Calculated properties

Task: estimate the r²SCAN result for the (1 0 0) face of orthorhombic ordered Cd0.5Zn0.5O in Pna2_1 (terminated by CdZnO over O, from the bulk band edges).
Answer: electron affinity (EA) 5.35 eV

Q: What does r²SCAN with HSE06 band edges give for the point defect Si_i in orthorhombic Cu2SiS3 in Cmc2_1 (in the growth environment that most promotes this defect)?
A: The formation energy ΔEf with the Fermi level at the center of the bandgap is 3.36 eV.

Task: estimate the r²SCAN result for rhombohedral BiScS2 in R-3m.
Answer: calculated energy gap 0.00 eV

Task: estimate the HSE result for Zn on Ga's site next to Zn on Ga's site in beta-Ga2O3 in C2/m.
Answer: total magnetization for charge state q = 0 0 μ_B, total magnetization for charge state q = -1 1 μ_B and total magnetization for charge state q = -2 0 μ_B

Q: What does r²SCAN give for the (0 0 1) face of tetragonal La3Ti2O7 in I4/mmm (terminated by La over O and, on the other side, terminated by TiO2 over LaO)?
A: The average surface energy is 1.17 J m⁻² and the average tensile surface stress (τ11 + τ22)/2 is 0.6 N/m.

Task: estimate the CCSD(T) embedded in RPA+ result for Ag_i migration in α-quartz GeO2 (singly positive) (remark: this method missed its lab check).
Answer: migration barrier along [0 0 1] 0.13 eV

Q: What does r²SCAN+U+rVV10 give for rhombohedral CoCl2 in R-3m?
A: The energy of exfoliation is 13.5 meV/Å^2, the E_exfol/atom is 49 meV/atom, the monolayer IP is 7.71 eV and the electron affinity EEA of the free-standing monolayer is 4.55 eV.

Q: What does r²SCAN give for the point defect v_B× in tetragonal Mg2B25 in P-4n2 (B-rich growth, Wyckoff site 2b at x = 0, y = 0, z = 0.5)?
A: The formation enthalpy is 2.50 eV.

Q: What does r²SCAN+rVV10 with HSE06 band edges give for the point defect Al_Hf in rhombohedral HfS2 in R-3m (remark: further charges may be stable)?
A: The emission linewidth at 300 K for electron capture by the 0 charge state is 0.47 eV.

Task: estimate the r²SCAN with HSE06 band edges result for the point defect v_F in tetragonal AgBi4F13 in I-4 (on the 8g position, fractional coordinates 0.07, 0.36, 0.89) (remark: further charges may be stable).
Answer: free-to-bound emission linewidth at 300 K (hole capture in charge state -1) 0.70 eV

Task: estimate the HSE result for the (10-14) face of rhombohedral LiTaF6 in R-3 (terminated by half a layer of F over half a layer of F and LiTaF2, from the bulk band edges).
Answer: electron affinity (EA) 3.42 eV

Task: estimate the r²SCAN with HSE06 band edges result for the point defect v_Hf in orthorhombic Hf3O3N2 in Cmcm (Wyckoff position 4c at (0, 0.19, 0.25), growth conditions giving the defect its lowest formation energy).
Answer: formation energy ΔEf with the Fermi level at the center of the bandgap 6.68 eV

Q: What does r²SCAN with HSE06 band edges give for the point defect Cu_i in monoclinic CuSi2P3 in Cc (in the growth environment that most promotes this defect)?
A: The formation energy ΔEf with the Fermi level at the center of the bandgap is 1.46 eV.

Q: What does HSE give for the (2 0 1) face of monoclinic Mg4NiO5 in C2/m (terminated by half a layer of Ni over O, from the bulk band edges)?
A: The electron affinity (EA) is 0.43 eV.

Q: What does r²SCAN with HSE06 band edges give for the point defect v_Mg in tetragonal MgCdSi2As4 in I-4 (in the growth environment that most promotes this defect) (remark: further charges may be stable)?
A: The E_form at the VBM (q = -1) is 2.43 eV and the E_form at the VBM (q = -2) is 3.13 eV.

Q: What does r²SCAN give for the (1 1 1) face of Heusler Co2ZnGe (terminated by half a layer of Co over Ge and, on the other side, terminated by half a layer of Co over Zn)?
A: The average surface energy is 1.68 J m⁻² and the average tensile surface stress (τ11 + τ22)/2 is 3.1 N/m.

Task: estimate the r²SCAN with HSE06 band edges result for Mg on Cu's site in CuGePS in R3m (in the growth that favours it most).
Answer: formation energy ΔEf with the Fermi level at the center of the bandgap 0.98 eV

Q: What does r²SCAN+rVV10 with HSE06 band edges give for the point defect v_Te in tetragonal YAgTe2 in P-42_1m (in the growth environment that most promotes this defect)?
A: The formation energy ΔEf with the Fermi level at the center of the bandgap is 2.90 eV.

Q: What does r²SCAN give for the (001) surface of K2PO3F in Pnma (ending in K over 2 O, from the bulk band edges)?
A: The electron affinity (EA) is -0.10 eV.

Task: estimate the r²SCAN result for Nb at infinite dilution in B82-Zr2Al (remark: it replaces Zr; with a chemical potential of -0.03 eV for the replaced atom).
Answer: ΔH_sol (elemental solute reference) 0.26 eV

Task: estimate the r²SCAN result for the (1 1 1) face of orthorhombic SrCuO2 (terminated by O over Cu).
Answer: displacement of surface oxygen atoms away from the middle of the slab -0.20 angstrom

Task: estimate the r²SCAN with HSE06 band edges result for O vacancy in post-perovskite MgGeO3 in Cmcm (site 8f at 0 0.37 0.56, in the growth that favours it most) (remark: further charges may be stable).
Answer: formation energy ΔEf with the Fermi level at the center of the bandgap 0.79 eV

Task: estimate the r²SCAN with HSE06 band edges result for the point defect F_O in hexagonal SiP2O7 in P6_3/m (most favourable growth environment for this defect, position 12i, (x, y, z) = (0.06, 0.33, 0.09)).
Answer: E_form at the VBM (q = +1) -2.59 eV, E_form at the VBM (q = 0) 2.16 eV and E_form at the VBM (q = -1) 6.26 eV

Task: estimate the r²SCAN+rVV10 with HSE06 band edges result for the point defect v_S in triclinic YPSe3S in P-1 (in the growth environment that most promotes this defect) (remark: further charges may be stable).
Answer: E_form at the VBM (q = +2) 0.74 eV, E_form at the VBM (q = +1) 0.46 eV and E_form at the VBM (q = 0) 1.23 eV